First-principles data

## 2H-AlN, substitutional Sn impurity at the Al site, charge -1, atom: Al with 5 N at 1.95 to 2.04 Å, 4.7 Å from the defect
HSE06 ΔSCF on r²SCAN geometries results
remark: such values missed their lab check, which had only other elements
Al 2p BE shift vs. pristine crystal: -0.73 eV

## alpha-Al2O3, Ru in an interstitial position, charge -2, atom: Al with 4 O at 1.78 to 2.32 Å and 1 Ru at 2.18 Å, 2.2 Å from the defect
HSE06 ΔSCF on r²SCAN geometries results
remark: such values missed their lab check, which had only other elements
Al 2p BE shift vs. pristine crystal: -2.47 eV

## Ti3AlC(001)/monoclinic HfO2(001)/Ti3AlC(001), Al atom (bonded to 1 O at 1.90 Å and 7 Ti at 2.73 to 3.10 Å; in the electrode's outer plane) in a stack
r²SCAN ΔSCF results
remark: atoms' shifts narrowly missed their lab check; one small model of the interface; the stack's own moments are left out; the frozen core made Al's shifts 12% off in test molecules
XPS binding-energy shift of Al 2p referenced to the average line in the electrode's interior: 0.73 eV

## Al2O3 film on the Al0.25Ga0.75N(0001) substrate, Al atom (bonded to 4 O at 1.71 to 1.81 Å; 2.5 Å from the defect's centre; 4.2 Å into the amorphous Al2O3 from the interface at the N face (000-1) of Al0.25Ga0.75N) at an O vacancy (charge +1; spin moment 1 μB; 3.2 Å into the amorphous Al2O3 from the interface at the N face (000-1) of Al0.25Ga0.75N) in a stack
HSE06 ΔSCF results
remark: atoms' shifts narrowly missed their lab check; one small model of the interface; the glass has partly ordered; the mean of any spin-split line; the frozen core made Al's shifts 12% off in test molecules; includes this model's interface dipole
E_B(Al 2p) − ⟨E_B⟩(Al 2p inside defect-free Al0.25Ga0.75N): 1.69 eV

## rhombohedral AlLaO3 (R-3c), H in an interstitial position, charge +1, atom: Al with 6 O at 1.81 to 2.07 Å, 2.0 Å from the defect
HSE06 ΔSCF on r²SCAN geometries results
remark: such values missed their lab check, which had only other elements
Al 2p BE shift vs. pristine crystal: 0.37 eV

## a-Al2O3/a-SiO2 stack, Al atom (bonded to 4 O at 1.75 to 1.80 Å; 2.4 Å from the defect's centre; 4.2 Å into the amorphous Al2O3 from the interface) at an O vacancy (charge +2; 4.4 Å into the amorphous Al2O3 from the interface) in a stack
HSE06 ΔSCF results
remark: atoms' shifts narrowly missed their lab check; one small model of the interface; includes a wider rearrangement of the stack; the frozen core made Al's shifts 12% off in test molecules; not converged with the cell's size
Al 2p chemical shift from the average binding energy in the bulk-like region of the amorphous Al2O3 in the absence of the defect: 1.53 eV

## amorphous Al2O3 on amorphous InGaZnO4, Al atom (bonded to 3 O at 1.77 to 2.01 Å; 1.6 Å from the defect's centre; 3.7 Å into the amorphous Al2O3 from the interface) at an O vacancy (charge 0; 5.1 Å into the amorphous Al2O3 from the interface) in a stack
PBEsol ΔSCF on HSE06 geometries results
remark: atoms' shifts narrowly missed their lab check; one small model of the interface; the frozen core made Al's shifts 12% off in test molecules
ΔE_B(Al 2p) relative to the same atom in the defect-free system: -0.81 eV
Al 2p chemical shift due to initial-state effects, relative to the same atom in the defect-free system: -0.06 eV
final-state term of ΔE_B(Al 2p) relative to the same atom in the defect-free model: -0.75 eV

## Al2O3 on cation-terminated In0.5Ga0.5As(001), Al atom (bonded to 5 O at 1.87 to 1.97 Å; 4.5 Å into the amorphous Al2O3 from the interface) in a stack
PBEsol ΔSCF on HSE06 geometries results
remark: atoms' shifts narrowly missed their lab check; one small model of the interface; the alloy is an ordered stand-in; the frozen core made Al's shifts 12% off in test molecules
ΔE_B(Al 2p) referenced to the average line position inside the a-Al2O3 layer: 0.25 eV
initial-state component of the aluminum 2p chemical shift from the mean peak position inside the amorphous Al2O3: 0.29 eV
electronic relaxation contribution to the Al 2p BE shift from the average over interior aluminum atoms of the amorphous Al2O3: -0.04 eV

## diamond cubic Si, Al on a lattice site neighboring C in an interstitial position, charge -1, atom: Al with 5 Si at 2.43 to 3.09 Å, part of the defect
PBEsol ΔSCF on r²SCAN geometries results
remark: such values missed their lab check, which had only other elements; one k-point can split like atoms by about 0.3 eV
Al 2p core-level binding energy shift relative to substitutional Al on the Si site in charge state -1: 0.73 eV

## C (Fd-3m), Al-vacancy complex, charge -3, atom: Al with 6 C at 2.00 Å, part of the defect
HSE06 ΔSCF on r²SCAN geometries results
remark: such values missed their lab check, which had only other elements
Al 2p core-level binding energy shift relative to substitutional Al on the C site in charge state -1: -1.43 eV

## ordered Hf0.5Zr0.5O2 (Pc), substitutional Al impurity at the Zr site neighboring a vacant O site, polar orthorhombic phase, Hf and Zr in alternate (001) planes, charge +1, on the O site with 2 Zr at 2.04 to 2.16 Å and 1 Hf at 2.13 Å, atom: Al with 5 O at 1.82 to 1.95 Å, part of the defect
PBEsol ΔSCF on r²SCAN geometries results
remark: such values missed their lab check, which had only other elements
Al 2p core-level binding energy shift relative to substitutional Al on the Hf site in charge state -1: 0.21 eV